DFT results

- alpha-quartz SiO2 (P3_221), point defect Cu_i, total magnetic moment 1 μB for q = +2 and 0 μB for q = +1, metastable configuration at q = +1: DD-r2SCAN (remark: such values missed their lab check) Franck–Condon shift d_FC in charge state +2, from the geometry of charge state +1 1.50 eV, Franck–Condon shift d_FC in charge state +1, from the geometry of charge state +2 1.39 eV
- 0.5 ML O(3-fold hollow)/Mo(110)-(2×1), surface O atom (bonded to H and 2 Mo; donating an H bond to O; 0.5 Å above the adsorbate-free surface's top heavy atom) beside reacted HCOOH (split into CHO2 (on Mo) and H (on O)), at a coverage of 0.89/nm²: RPBE ΔSCF on r2SCAN+rVV10 geometries (remark: other products may be lower) O 1s binding energy (referenced to the Fermi level, calibrated to one measured line) 531.20 eV
- GeSi3 (P-4m2), point defect O_Ge, alloy with ordered site occupancies: HSE nearest-neighbour O–Si distance, charge state 0 1.68 angstrom, displacement of O from the lattice site in charge state 0 1.17 angstrom, nearest-neighbour O–Si distance, charge state -1 1.68 angstrom, displacement of O from the lattice site in charge state -1 1.24 angstrom
- In4AsP3 (P-43m), point defect H_i, alloy with ordered site occupancies: r2SCAN+rVV10 Bader charge on H for defect charge state q = +1 -0.56 e, Bader charge on H for defect charge state q = -1 -0.56 e